Simulation summary

Formula	Space group	System	Theory	Remark	Result
Pt₂RuTa	P4/mmm	Mo_Ta, sublattice concentration 1/8	r2SCAN+rVV10+SOC	-	substitutional energy 2.0 eV
Zn₄MgSe₄Te	Imm2	(010) surface, t_film = 6.1 Å	SG4	doubtful: it includes the strain energy of another functional's geometry	γ_surf 0.4 J m⁻²
Be₂GeSiAs₄	I-4	-	hybrid DFT (HSE06)	-	formation enthalpy -0.3 eV per atom
SrGe2	R-3m	(11-20) surface, 6.2 Å film	optPBE-vdW	doubtful: it includes the strain energy of another functional's geometry	γ_surf 0.7 J m⁻²
CaSrBa₂	P4mm	(110) surface, t_film = 6.8 Å	DFT (r2SCAN)	-	γ_surf 0.4 J m⁻²
ZrTi3C2	P-3m1	neutral Zr vacancy, 36-atom cell, from the pure elements	TM	doubtful: it includes the strain energy of another functional's geometry	formation enthalpy 5.3 eV
Ir₂RhTe₆	C2/m	(100) surface, t_film = 10.0 Å	hybrid DFT (HSE06)	-	theoretical bandgap 0.0 eV
K5H4F	Immm	(100) surface, 7.8 Å film	DFT (r2SCAN)	-	γ_surf 0.4 J m⁻²
YB4	P4/mbm	Ta substituting for Y, 1 in 8	hybrid DFT (HSE06)	-	substitutional energy 3.9 eV
PdRb₂O₂	Cmc2₁	(010) surface, t_film = 22.3 Å	r2SCAN+D3(BJ)	-	ionization energy 1.8 eV
La2Cu2O5	Pbam, no. 55	boron on the copper site, 1 in every 8 substituted	DFT-PBEsol	-	substitutional energy -3.6 eV
GaFeMn₂C	P2/m	N_C, sublattice concentration 1/6	hybrid DFT (HSE06)	doubtful: it includes the strain energy of another functional's geometry	substitutional energy -1.0 eV
MnN	I4/m	(101) surface, t_film = 8.3 Å	MACE-MPA-0 (machine-learned potential)	-	γ_surf 0.9 J m⁻²
CuLaGe₂	Cmcm	(001) surface, t_film = 8.4 Å	DFT-PBEsol	-	vacuum work function 3.8 eV
Al₃PdSr	I4mm	(100) surface, t_film = 6.5 Å	hybrid DFT (HSE06)	-	theoretical bandgap 0.0 eV
Sn₄IrPd₃La₂	P-4m2	neutral Vac_La, 30 atoms per supercell	DFT-PBEsol	-	mean radial shift ⟨Δr⟩ of the defect's first neighbours (negative if inward) 0.001 Å; maximum displacement of a host atom from its unrelaxed position 0.152 Å